Calculated properties

formula	system	theory	remark	activation barrier (from the adsorbed state) [eV]	transition-state energy (relative to the separated reactants) [eV]	reverse barrier (from the adsorbed products) [eV]	overall barrier (largest rise from any state to a later one, desorption included) [eV]
α-cristobalite SiO2(101) with 4.9 single silanols per nm²	reaction Al-O-H* + HfCl4 → Al-O-HfCl3* + HCl (next cycle's ligand exchange; following O-H* + AlMe3 → O-AlMe2* + CH4 and then O-AlMe2* + H2O → O-AlMe(OH)* + CH4 and then O-AlMe(OH)* + H2O → O-Al(OH)2* + CH4; the grafted Al is bonded to one O and one OH of the surface), 1.63 nm² cell	r2SCAN+rVV10	this method missed its lab check on barriers	1.10	-0.70	0.01	1.38